According to r2SCAN+rVV10, the etch step H(g) → H (on the site's own Si), with the surface's N-Si parted (the first reaction of H• near the Si-N back bond (to *NH) of (*N)2(*NH)SiF) on β-Si3N4(0001) with 6.0 F and 6.0 NH per nm² (1.50 nm² cell) (remark: the saddle may be that of another motion) has a ΔZPE‡ (relative to the adsorbed state) of 0.14 eV and a ZPE(TS) − ZPE(separated reactants) of 0.19 eV.

According to r2SCAN+rVV10, the reaction O-SiMeCl2* + NH3 → O-SiMeCl(NH2)* + HCl (co-reactant's ligand exchange; following O-H* + SiMeCl3 → O-SiMeCl2* + HCl; the grafted Si is bonded to one O of the surface) on α-cristobalite SiO2(101) with a single-silanol density of 4.9 nm⁻² (1.63 nm² cell) has a zero-point correction to the barrier height measured from the adsorbed reactants of 0.07 eV, a zero-point energy of the transition state relative to that of the isolated reactants of 0.16 eV, a zero-point vibrational energy (ZPVE) correction to the adsorption energy prior to reaction of 0.09 eV and a vibrational zero-point energy of the separated products relative to the separated reactants of -0.05 eV.